Calculations on Hf1 Nb1 Ni14 (P4/mmm) with r²SCAN yield an electric field gradient (EFG) Vzz at hafnium nuclei of 1.21 ×10²¹ V/m², a Hf-site field-gradient asymmetry parameter of 0.26, a Hf quadrupolar coupling magnitude of 98.3 MHz, a Hf NQR frequency ν_NQR (highest line) of 20.9 MHz, an electric field gradient (EFG) Vzz at niobium nuclei of 0.44 ×10²¹ V/m² and a Nb-site field-gradient asymmetry parameter of 0.68.
Calculations on Ga5 La1 Pt3 (Pnma) with r²SCAN yield an electric field gradient (EFG) Vzz at lanthanum nuclei of -9.39 ×10²¹ V/m², a La-site field-gradient asymmetry parameter of 0.15, a La quadrupolar coupling magnitude of 46.8 MHz and a La NQR frequency ν_NQR (highest line) of 10.0 MHz.
With r²SCAN, we obtain for Cr8 Fe1 Se16 Zn3 (R3m) an electric field gradient (EFG) Vzz at iron nuclei of -14.3 ×10²¹ V/m² and a Fe-site field-gradient asymmetry parameter of 0.04.
Calculations on Au1 Ir1 Ni1 (P4/nmm) with r²SCAN yield an electric field gradient (EFG) Vzz at nickel nuclei of 0.53 ×10²¹ V/m², a Ni-site field-gradient asymmetry parameter of 0.00, a Ni quadrupolar coupling magnitude of 2.06 MHz and a Ni NQR frequency ν_NQR (highest line) of 1.03 MHz.
With r2SCAN+U, we obtain for In2 Np1 O6 (P4₂/mnm) an electric field gradient (EFG) Vzz at indium nuclei of 4.66 ×10²¹ V/m², an In-site field-gradient asymmetry parameter of 0.04, an In quadrupolar coupling magnitude of 86.9 MHz and an In NQR frequency ν_NQR (highest line) of 14.5 MHz.
Calculations on Ge1 Pt1 V2 (P4/mmm) with r²SCAN yield an electric field gradient (EFG) Vzz at vanadium nuclei of 3.39 ×10²¹ V/m², a V-site field-gradient asymmetry parameter of 0.76, a V quadrupolar coupling magnitude of 4.26 MHz, a V NQR frequency ν_NQR (highest line) of 0.858 MHz, an electric field gradient (EFG) Vzz at germanium nuclei of -5.76 ×10²¹ V/m² and a Ge-site field-gradient asymmetry parameter of 0.00.
With r²SCAN, we obtain for Mn2 Pd8 Ti1 (C2/m) an electric field gradient (EFG) Vzz at titanium nuclei of 0.84 ×10²¹ V/m², a Ti-site field-gradient asymmetry parameter of 0.89, a Ti quadrupolar coupling magnitude of 5.04 MHz, a Ti NQR frequency ν_NQR (highest line) of 0.989 MHz, an electric field gradient (EFG) Vzz at manganese nuclei of -1.27 ×10²¹ V/m² and a Mn-site field-gradient asymmetry parameter of 0.92.
Calculations on Bi1 Ca1 O6 Sb1 (P3̄1c) with r²SCAN yield an electric field gradient (EFG) Vzz at oxygen nuclei of -10.2 ×10²¹ V/m², an O-site field-gradient asymmetry parameter of 0.73, an O quadrupolar coupling magnitude of 6.30 MHz and an O NQR frequency ν_NQR (highest line) of 1.74 MHz.
Calculations on Cu2 In2 Sn1 (C2/c) with r²SCAN yield an electric field gradient (EFG) Vzz at copper nuclei of 1.49 ×10²¹ V/m², a Cu-site field-gradient asymmetry parameter of 0.82, a Cu quadrupolar coupling magnitude of 7.90 MHz, a Cu NQR frequency ν_NQR (highest line) of 4.38 MHz, an electric field gradient (EFG) Vzz at indium nuclei of -17.3 ×10²¹ V/m² and an In-site field-gradient asymmetry parameter of 0.75.
With r²SCAN, we obtain for Fe1 Ni1 Sc1 Si2 (I4̄m2) an electric field gradient (EFG) Vzz at scandium nuclei of -1.21 ×10²¹ V/m², a Sc-site field-gradient asymmetry parameter of 0.01, a Sc quadrupolar coupling magnitude of 6.45 MHz, a Sc NQR frequency ν_NQR (highest line) of 1.38 MHz, an electric field gradient (EFG) Vzz at iron nuclei of 1.95 ×10²¹ V/m² and a Fe-site field-gradient asymmetry parameter of 0.48.
Calculations on Al1 Cu2 Pd6 (Fmmm) with r²SCAN yield an electric field gradient (EFG) Vzz at copper nuclei of -1.07 ×10²¹ V/m², a Cu-site field-gradient asymmetry parameter of 0.20, a Cu quadrupolar coupling magnitude of 5.71 MHz, a Cu NQR frequency ν_NQR (highest line) of 2.87 MHz, an electric field gradient (EFG) Vzz at aluminum nuclei of -0.51 ×10²¹ V/m² and an Al-site field-gradient asymmetry parameter of 0.13.
With r2SCAN+rVV10, we obtain for Ag2AuTe2 (C2/m) an electric field gradient (EFG) Vzz at silver nuclei of -8.23 ×10²¹ V/m², an Ag-site field-gradient asymmetry parameter of 0.08, an electric field gradient (EFG) Vzz at tellurium nuclei of -25.4 ×10²¹ V/m² and a Te-site field-gradient asymmetry parameter of 0.03.